At the ωB97M-V//ωB97X-D3(BJ) level, the gas-phase dissociation InMe2Et⁻ → InMe2⁻ + C2H5 (remark: not checked against measurements) shows a dissociation energy at 0 K of 1.50 eV.
At the r²SCAN level, phosphorus substituted for aluminum at the symmetrical Σ11 (113)[1-10] tilt boundary in Al3Sc with the L1_2 structure (substituting for Al in the grain-boundary plane, one solute per 1.11 nm² of GB area) (remark: not checked against measurements) shows a segregation energy from a substitutional site in bulk Al3Sc (negative if bound) of -0.27 eV.
According to r²SCAN, orthorhombic YNi4Si (No. 65) (axes labelled so that a is shorter than b) (remark: not checked against measurements) has a share of the projected density of states at the Fermi level (Si s orbitals) of 1 % and a share of the projected density of states at the Fermi level (Si p orbitals) of 10 %.
At the HSE06 level, a scandium atom occupying a gallium lattice site in zinc-blende gallium arsenide (No. 216) shows a distance from the Sc atom to its nearest neighbour, As (charge 0) of 2.55 Å and a displacement of the Sc atom from the lattice site (charge 0) of 0.13 Å.